Simulation summary

Task: estimate the r2SCAN meta-GGA result for an O dangling bond (backed by one Si) with added F near the interface of SiO2 on Si(001) (model 3) (5.4 angstroms inside the SiO$_{2}$ (amorphous) from interface 1) (remark: one site in one model; the site was built around H, so may be tight; a lower structure may be missing; the passivant doesn't stay bonded at the defect; the defect moves or rebonds away from this site; not checked against measurements).
Answer: binding energy (positive if bound) relative to a free F atom (charge -1 before and after) 2.61 eV, binding energy (positive if bound) relative to a free F atom (Fermi level at the VBM of Si) 2.61 eV, binding energy (positive if bound) relative to a free F atom (Fermi level at mid-gap of Si) 2.61 eV and binding energy (positive if bound) relative to a free F atom (Fermi level at the CBM of Si) 2.61 eV

Task: estimate the HISS result for an O vacancy with added F near the interface of amorphous Al2O3 on amorphous SiO2 (5.2 Å into the amorphous Al2O3 from interface 1) (remark: one site in one model; not checked against measurements).
Answer: binding energy (positive if bound) relative to a free F atom (charge 0 before and after) 5.91 eV, binding energy (positive if bound) relative to a free F atom (charge -1 before and after) 6.75 eV and binding energy (positive if bound) relative to a free F atom (Fermi level at the CBM of amorphous Al2O3) 5.83 eV

Task: estimate the HISS result for a Si dangling bond (backed by three O) with added F near the interface of nitrided SiO2 on Si0.75Ge0.25(110) strained to Si (6.1 angstroms inside the SiO$_{2}$ (amorphous) from interface 1) (remark: one site in one model; the site was built around H, so may be tight; a lower structure may be missing; not checked against measurements).
Answer: binding energy (positive if bound) relative to a free F atom (charge 0 before and after) 7.08 eV, binding energy (positive if bound) relative to a free F atom (Fermi level at the VBM of Si0.75Ge0.25) 6.78 eV, binding energy (positive if bound) relative to a free F atom (Fermi level at mid-gap of Si0.75Ge0.25) 7.08 eV and binding energy (positive if bound) relative to a free F atom (Fermi level at the CBM of Si0.75Ge0.25) 7.08 eV

Q: What does HSE06 hybrid DFT give for the F-decorated V_O near the interface between the (100) face of orthorhombic Hf$_{0.5}$Zr$_{0.5}$O$_{2}$ and amorphous Al$_{2}$O$_{3}$ (0.0 angstroms inside the Al$_{2}$O$_{3}$ (amorphous) from interface 1) (remark: one site in one model; not checked against measurements)?
A: The binding energy (positive if bound) relative to a free F atom (charge +1 before and after) is 6.58 eV, the binding energy (positive if bound) relative to a free F atom (charge 0 before and after) is 5.77 eV, the binding energy (positive if bound) relative to a free F atom (charge -1 before and after) is 5.80 eV and the binding energy (positive if bound) relative to a free F atom (Fermi level at the CBM of orthorhombic Hf0.5Zr0.5O2) is 5.80 eV.

Q: What does HISS give for an O vacancy with added F near the interface of Al2O3 on In0.5Ga0.5As(110) (0.3 Å into the amorphous Al2O3 from interface 1, the upper (110) face of In0.5Ga0.5As against Al2O3) (remark: one site in one model; includes a wider rearrangement of the stack; not checked against measurements)?
A: The binding energy (positive if bound) relative to a free F atom (charge 0 before and after) is 3.63 eV, the binding energy (positive if bound) relative to a free F atom (Fermi level at mid-gap of In0.5Ga0.5As) is 4.42 eV and the binding energy (positive if bound) relative to a free F atom (Fermi level at the CBM of In0.5Ga0.5As) is 4.00 eV.

Task: estimate the HSE06 hybrid DFT result for an interfacial N dangling bond backed by two Si and one Ga, with F added, in Si$_{3}$N$_{4}$ on the polar faces of Al$_{0.25}$Ga$_{0.75}$N (1.4 Å into a-Si$_{3}$N$_{4}$ from interface 1, where Si$_{3}$N$_{4}$ meets the metal-polar (0001) face of Al$_{0.25}$Ga$_{0.75}$N) (remark: one site in one model; the site was built around H, so may be tight; a lower structure may be missing; the passivant doesn't stay bonded at the defect; the defect moves or rebonds away from this site; not checked against measurements).
Answer: binding energy (positive if bound) relative to a free F atom (charge -1 before and after) 1.78 eV, binding energy (positive if bound) relative to a free F atom (Fermi level at mid-gap of Al0.25Ga0.75N) 1.78 eV and binding energy (positive if bound) relative to a free F atom (Fermi level at the CBM of Al0.25Ga0.75N) 2.80 eV

Task: estimate the r2SCAN meta-GGA result for O vacancy with added F near the amorphous HfO$_{2}$/amorphous SiO$_{2}$ interface (2.0 angstroms inside the HfO$_{2}$ (amorphous) from interface 1) (remark: one site in one model; a nearby site is lower; a lower state of another sort isn't counted; not checked against measurements).
Answer: binding energy (positive if bound) relative to a free F atom (charge +1 before and after) 7.37 eV

Task: estimate the r2SCAN meta-GGA result for the F-decorated O vacancy close to the interface of Si$_{4}$O$_{5}$N$_{2}$ on Si(001) (4.7 angstroms inside the Si$_{4}$O$_{5}$N$_{2}$ (amorphous) from interface 1) (remark: one site in one model; its depth differs with its charge; not checked against measurements).
Answer: binding energy (positive if bound) relative to a free F atom (charge 0 before and after) 5.95 eV, binding energy (positive if bound) relative to a free F atom (Fermi level at mid-gap of Si) 5.95 eV and binding energy (positive if bound) relative to a free F atom (Fermi level at the CBM of Si) 5.95 eV

Q: What does HSE06 hybrid DFT give for C on Si's site with added F near the interface of nitrided SiO2 on the polar faces of 4H-SiC (interface 1, nitrided SiO$_{2}$ against the Si face ((0001)) of 4H-SiC, 0.7 Å into the 4H-SiC) (remark: one site in one model; not checked against measurements)?
A: The binding energy (positive if bound) relative to a free F atom (Fermi level at the CBM of 4H-SiC) is 6.30 eV.

Q: What does r2SCAN meta-GGA give for an O vacancy with added F near the interface of amorphous Al2O3 on β-Ga2O3(-201) (5.0 Å into the amorphous Al2O3 from interface 1) (remark: one site in one model; a lower structure may be missing; not checked against measurements)?
A: The binding energy (positive if bound) relative to a free F atom (Fermi level at the VBM of β-Ga2O3) is 3.22 eV, the binding energy (positive if bound) relative to a free F atom (Fermi level at mid-gap of β-Ga2O3) is 4.73 eV and the binding energy (positive if bound) relative to a free F atom (Fermi level at the CBM of β-Ga2O3) is 6.24 eV.

Task: estimate the HSE06 hybrid DFT result for C_O with an additional F near the a-SiO$_{2}$/a-InGaZnO$_{4}$ interface, model 2 (6.6 angstroms inside the InGaZnO$_{4}$ (amorphous) from interface 1) (remark: one site in one model; includes a wider rearrangement of the stack; an unsure charge correction; not checked against measurements).
Answer: binding energy (positive if bound) relative to a free F atom (Fermi level at the VBM of amorphous InGaZnO4) 1.20 eV and binding energy (positive if bound) relative to a free F atom (Fermi level at mid-gap of amorphous InGaZnO4) 2.51 eV

Task: estimate the HSE06 hybrid DFT result for N_O with added F near the a-HfO$_{2}$/a-In$_{2}$O$_{3}$ interface (5.5 angstroms inside the In$_{2}$O$_{3}$ (amorphous) from interface 1) (remark: one site in one model; includes a wider rearrangement of the stack; a lower state of another sort isn't counted; an unsure charge correction; its depth differs with its charge; not checked against measurements).
Answer: binding energy (positive if bound) relative to a free F atom (charge +5 before and after) 2.32 eV

Task: estimate the HSE06 hybrid DFT result for O vacancy with added F near the amorphous HfO$_{2}$/amorphous InGaZn$_{4}$O$_{7}$ interface (0.2 angstroms inside the HfO$_{2}$ (amorphous) from interface 1) (remark: one site in one model; includes a wider rearrangement of the stack; the defect moves or rebonds away from this site; its depth differs with its charge; not checked against measurements).
Answer: binding energy (positive if bound) relative to a free F atom (charge +1 before and after) 6.83 eV

Task: estimate the r2SCAN meta-GGA result for a •In≡P2O dangling bond with an added F, near the Al$_{2}$O$_{3}$/InP(001) interface with In termination (0.4 Å into InP from interface 1 (cation-terminated top (001) face of InP, in contact with Al$_{2}$O$_{3}$)) (remark: one site in one model; includes a wider rearrangement of the stack; the site was built around H, so may be tight; a lower structure may be missing; the passivant also bonds to other atoms; not checked against measurements).
Answer: binding energy (positive if bound) relative to a free F atom (Fermi level at the VBM of InP) 4.32 eV and binding energy (positive if bound) relative to a free F atom (Fermi level at mid-gap of InP) 4.83 eV

Task: estimate the HISS result for an O vacancy with added F near the interface of Al-doped HfO2/SiO2 on Si(001) (0.5 Å into the amorphous SiO2 from interface 2, the first interface of SiO2 with HfO2) (remark: one site in one model; the passivant doesn't stay bonded at the defect; not checked against measurements).
Answer: binding energy (positive if bound) relative to a free F atom (Fermi level at mid-gap of Si) 5.20 eV and binding energy (positive if bound) relative to a free F atom (Fermi level at the CBM of Si) 5.90 eV

Q: What does HSE06 hybrid DFT give for an O vacancy with added F near the interface of Al2O3 on 4H-SiC(0001) (0.8 Å into the amorphous Al2O3 from interface 1, the Si face, (0001), of 4H-SiC against Al2O3) (remark: one site in one model; not checked against measurements)?
A: The binding energy (positive if bound) relative to a free F atom (charge +1 before and after) is 6.69 eV.